Computed values

Compound	System	Functional	Remark	Result
CH3-functionalized α-cristobalite SiO2(101) with 4.9 Si–CH3 sites/nm²	surface Si atom (bonded to 3 O, and to O of the adsorbate; 2.1 Å below the adsorbate-free surface's top heavy atom) beside reacted acetylacetone (enol) (turned into C6H11O2 (with CH3 from the slab, on Si)), coverage = 0.61/nm2	r2SCAN ΔSCF on r2SCAN+rVV10 geometries	its lab check passed, but had no case like this; other products may be lower	Si 2p3/2 core-level binding energy (CLBE, from the surface's pre-adsorption vacuum level, aligned to one measured peak) 107.56 eV; EB(Si 2p3/2) − EB(substrate Si 2p3/2) 0.10 eV; Si 2p3/2 CLS in the initial-state approximation, relative to the substrate peak 0.14 eV; Si 2p3/2 XPS shift due to final-state effects, measured from the substrate's own peak -0.04 eV
Cp/Mo(321)	1.67 nm² surface supercell	rev-vdW-DF2	-	φ (coverage 2.4 nm⁻²) 3.46 eV; adsorbate Bader charge, averaged over the adlayer, at 2.4 adsorbates/nm² -0.81 e; φ (coverage 3.0 nm⁻²) 3.43 eV; adsorbate Bader charge, averaged over the adlayer, at 3.0 adsorbates/nm² -0.67 e; φ (coverage 3.6 nm⁻²) 3.37 eV; adsorbate Bader charge, averaged over the adlayer, at 3.6 adsorbates/nm² -0.84 e